[r2SCAN] In₄P₂AsSb (Cm), silicon on the arsenic site (site 2 of 2), 1/4 substitution (remark: doubtful): substitution energy = 1.6 eV